1. trigonal As2O6Sr (space group P-31m), substitutional F impurity at the O site: r2SCAN with HSE06 band edges (remark: further charges may be stable) emission width at 300 K (hole capture at charge -1) 0.78 eV
2. tetragonal B2GeIr5Mg2 (space group P4/mbm), (110) surface plane, terminated by a half-occupied layer of Ge over MgIr2: r2SCAN work function 4.6 eV
3. V2S3 (space group P21/m): r2SCAN volume 17 Å³ per atom
4. orthorhombic Br3CdTl (space group Pnma), (102) surface plane, terminated by Tl over Br, from the bulk band edges: r2SCAN+rVV10 ionization potential 6.2 eV
5. rhombohedral Bi2CaHfO6 (space group R3), substitutional N impurity at the O site, Wyckoff site 9b, x = 0.01, y = 0.42, z = 0.78: r2SCAN with HSE06 band edges emission width at 300 K (electron capture at charge 0) 0.57 eV
6. tetragonal AgGaSe4Si (space group I-4), Se vacancy, in the growth regime where the defect forms most readily: r2SCAN+rVV10 with HSE06 band edges formation energy with Fermi level in mid gap 1.49 eV
7. orthorhombic BaS4Tb2 (space group Pnma), substitutional Zr impurity at the Tb site, Wyckoff position 4c at (0.08, 0.25, 0.9): r2SCAN+rVV10 with HSE06 band edges (remark: further charges may be stable) emission width at 300 K (hole capture at charge 0) 0.33 eV
8. CsCl-type CdLa (space group Pm-3m), (111) surface plane, terminated by a half-occupied layer of Cd over La: r2SCAN work function 3.0 eV